DFT results

Within TASK, Na₃Au₃H₄F₂ (No. 8) is found to have a calculated band gap of 3.55 eV.
Within GGA-PBEsol, MgTiF₆ (No. 225) (remark: doubtful) is found to have a hole mass (harmonic mean over directions) of 3.091 m_e.